DFT results

transition-state theory on optB88-vdW//r2SCAN+rVV10 (no better than guessing on published processes) predicts that the initial uptake of Mo(CO)6 after the inhibitor 1-octanethiol (100 Pa; a full layer wherever it stays) on bare Mo(110) versus amorphous SiO2 with 4.1 OH per nm² (precursor at 10 Pa) (remark: r2SCAN+rVV10 missed its lab check on sticking probabilities; first steps on ideal surfaces, not a film's selectivity; one patch of a glass that a learned potential made; the slab has a lower form; this approach missed its lab check on selectivity; uptake on Mo(110) is rough) has a log10 of the uptake rate on Mo(110) over that on SiO2 (150 °C) of -41.5, a log10 of the uptake rate on Mo(110) over that on SiO2 (250 °C) of -34.2 and a log10 of the uptake rate on Mo(110) over that on SiO2 (350 °C) of -29.2.